Calculated properties

r2SCAN+rVV10 predicts that the reaction O-H* + SiMe3(NMe2) → O-SiMe3* + HNMe2 (first ligand exchange) on hydroxylated (101) surface of α-cristobalite SiO2, 4.9 OH nm⁻², all single silanols (1.63 nm² surface cell) (remark: not checked against measurements) has an adsorption energy before reaction (negative if bound) of -1.02 eV, a reaction energy (from the separated reactants to the separated products) of -0.98 eV, a reaction energy (from the separated reactants to the adsorbed products, before desorption) of -1.78 eV and a desorption energy of the gaseous product of 0.80 eV.

rev-vdW-DF2//r2SCAN+rVV10 predicts that the reaction Ge2H6(g) + H* → GeH3* + GeH4(g) (exchange with a surface group; the molecule's Ge atom gives one of its own H atoms to the leaving group, and takes the surface's) at a surface Si atom on H-covered Si(001)-2×1 (2.36 nm² cell) (remark: not checked against measurements) has an adsorption energy before reaction (negative if bound) of -0.34 eV, a reaction energy (from the separated reactants to the separated products) of -0.17 eV, a reaction energy (from the separated reactants to the adsorbed products, before desorption) of -0.31 eV and a desorption energy of the gaseous product of 0.15 eV.